First-principles data

According to PBE+U, monoclinic BaCr2O5 (C2/m, no. 12) has a lattice constant a of 16.89 Å, a lattice constant b of 3.875 Å, a lattice constant c of 9.593 Å and a β of the conventional cell of 102.3 °.